Calculated properties

| formula | system | theory | remark | result |
|---|---|---|---|---|
| uncovered MgO(100) substrate | one impact of a neutral 50 eV Ar atom, at normal incidence onto a 0 K slab, trajectory passing 1.09 Å from O and 1.11 Å from Mg, both at the top, depths measured from the host's highest atom, positive downward, negative above | r2SCAN molecular dynamics | the total energy wasn't well conserved; one trajectory, not a mean | rise in potential energy 0.8 fs into the simulation -0.04 eV; rise in potential energy 5 fs into the simulation -0.04 eV; rise in potential energy 9.2 fs into the simulation 0.17 eV; rise in potential energy 13.4 fs into the simulation 1.76 eV; rise in potential energy 17.8 fs into the simulation 9.70 eV; rise in potential energy 21.9 fs into the simulation 19.43 eV |
| hydroxylated monoclinic HfO2(001), with 7.6 bridging OH per nm², then modified (OH replaced by F: 0.9 per nm²) | recoil ejection of F from the surface, F atom 0.60 Å below the topmost atom, with 2 F-Hf bonds to the surface, 9.518 eV recoil along the outward surface normal, 1.06 nm² cell, 0 K, single trajectory | r2SCAN molecular dynamics | the fragment may still share charge with the slab where its flight was stopped | rise in potential energy 5.58 fs into the simulation 0.98 eV; rise in potential energy 11.61 fs into the simulation 2.48 eV; rise in potential energy 17.13 fs into the simulation 3.49 eV; rise in potential energy 24.39 fs into the simulation 4.37 eV; rise in potential energy 32.31 fs into the simulation 5.03 eV; rise in potential energy 39.35 fs into the simulation 5.41 eV |
| surface obtained by adding 13.5 F atoms per nm² to pristine Si(100) with tilted dimers in p(2×2) order | one impact of a neutral 25 eV Kr atom, θ = 0° from the surface normal, impact parameter b = 0.72 Å (F, height 1.0 Å) and 1.81 Å (Si, depth 0.2 Å), T_slab = 0 K, depth = 0 at the topmost host atom, negative above | r2SCAN molecular dynamics | the total energy wasn't well conserved; one trajectory, not a mean | rise in potential energy 55.9 fs into the simulation 7.82 eV; rise in potential energy 76.8 fs into the simulation 10.51 eV; rise in potential energy 235.9 fs into the simulation 14.39 eV; rise in potential energy 337 fs into the simulation 10.88 eV; rise in potential energy 421 fs into the simulation 9.69 eV; rise in potential energy 541 fs into the simulation 9.33 eV |
| bare W(100) surface | one impact of a neutral 25 eV He atom, incident at 90° to the surface plane, undeflected path 1.16 Å from one W and 1.63 Å from a second, both in the topmost layer, target temperature 0 K, depth increasing inward from the highest host atom | r2SCAN molecular dynamics | one trajectory, not a mean | rise in potential energy 0.4 fs into the simulation 0.04 eV; rise in potential energy 2.3 fs into the simulation 0.17 eV; rise in potential energy 4.1 fs into the simulation 0.51 eV; rise in potential energy 6 fs into the simulation 1.50 eV; rise in potential energy 8 fs into the simulation 5.89 eV; rise in potential energy 10.3 fs into the simulation 9.74 eV |
| initially bare β-Si3N4(10-10), then modified (added HF: 0.8 per nm²) | recoil ejection of NH from the surface, NH launched as a whole with 9.198 eV along the outward normal, its N having 2 bonds to surface Si and lying 2.06 Å below the outermost atom, 1.32 nm² surface cell, T = 0 K, single trajectory | r2SCAN molecular dynamics | - | rise in potential energy 91.62 fs into the simulation 7.26 eV |
| bare Mo(110) surface | one impact of a neutral 75 eV Ar atom, normal incidence, impact parameters 0.87 Å to top-layer Mo and 0.84 Å to Mo at depth 2.1 Å, slab at 0 K, depth measured from the topmost host atom, positive inward | r2SCAN molecular dynamics | one trajectory, not a mean | rise in potential energy 362.1 fs into the simulation 23.68 eV |
| free-standing single-layer hexagonal BN | recoil ejection of N from the surface, initial kinetic energy 21.58 eV on the highest N atom (N-B bonds to the surface: 3), velocity 50° from the outward normal at a random open azimuth, 4.06 nm² cell, 0 K, one trajectory | r2SCAN molecular dynamics | - | rise in potential energy 5.01 fs into the simulation 6.15 eV; rise in potential energy 9.82 fs into the simulation 10.01 eV; rise in potential energy 14.78 fs into the simulation 11.78 eV; rise in potential energy 20.58 fs into the simulation 13.63 eV; rise in potential energy 27.78 fs into the simulation 16.22 eV; rise in potential energy 37.45 fs into the simulation 17.42 eV |
| uncovered InP(110) substrate | recoil ejection of In from the surface, In atom 0.64 Å below the topmost atom, with 3 In-P bonds to the surface, 6.812 eV recoil along the outward surface normal, 1.47 nm² cell, 0 K, single trajectory | r2SCAN molecular dynamics | - | rise in potential energy 139.29 fs into the simulation 4.20 eV; rise in potential energy 168.51 fs into the simulation 4.56 eV; rise in potential energy 197.73 fs into the simulation 5.07 eV; rise in potential energy 235.29 fs into the simulation 5.23 eV |